Sn₂Ge₃Se₂TeS₂ (Cm, #8) was studied in GGA-PBEsol, where its atomic volume equals 24 A^3/atom.
A (100) slab of SnMg₂SiN₄ (I4̄, #82) (4.7 Å film) was studied in WC (remark: doubtful: it includes the strain energy of another functional's geometry), where its surface energy per unit area equals 1.6 J/m2.